According to r2SCAN+rVV10, HfNbSn (I4/mmm, No. 139) (remark: doubtful: it includes the strain energy of another functional's geometry) has an enthalpy of formation of -0.37 eV per atom.

At the hybrid DFT (HSE06) level, ordered Cd0.6Hg0.4Se0.4Te0.6 (Cm, No. 8) shows an enthalpy of formation of -0.48 eV per atom.

At the optPBE-vdW level, CaScSe2 (P4/mmm, No. 123) (remark: doubtful: it includes the strain energy of another functional's geometry) shows an enthalpy of formation of -1.81 eV per atom.

According to DFT-PBEsol, Cr2RhN (R3m, No. 160) has an enthalpy of formation of -0.39 eV per atom.

At the DFT (LDA) level, ordered Mg0.2Zn0.8Se0.2Te0.1S0.7 (Pm, No. 6) (remark: doubtful: it includes the strain energy of another functional's geometry) shows an enthalpy of formation of -0.89 eV per atom.

According to SevenNet-0 (machine-learned potential), hexagonal lanthanum sesquioxide has an enthalpy of formation of -3.47 eV per atom. In experiments on La2O3 (P-3m1), the formation enthalpy is -1793.7 kJ/mol, or -3.7181 eV/atom (A-type hexagonal).

At the PBEsol+D3 level, ordered In0.875Ga0.125S (Pm, No. 6) (remark: doubtful: it relaxed to a cell whose proportions differ from the given one's by over 8%) shows an enthalpy of formation of -0.70 eV per atom.

At the rVV10 level, a 2D slab of sodium tin tribromide (Cmc21, No. 36) (1 monolayer) shows an enthalpy of formation of -1.30 eV per atom.